DFT results

Br-terminated Si(111) (one Br per surface Si atom), etch step (*Si)3SiBr + H2O(g) → (*Si)3Si(OH) + HBr(g) (H2O replacing Br), 1.15 nm² cell | r2SCAN+rVV10 | d(Si–O) of the new bond in the product 1.64 Å
α-cristobalite SiO2(101) slab with 4.9 single Si–OH groups per square nanometer of surface, reaction O-SiH(NMe2)2* + OH → O-SiH(NMe2)(OH)* + NMe2 (ligand's substitution by a radical; following O-H* + SiH(NMe2)3 → O-SiH(NMe2)2* + HNMe2; the grafted Si is bonded to one O of the surface), 1.63 nm² cell | r2SCAN+rVV10 | d(Si–O) of the new bond in the product 1.64 Å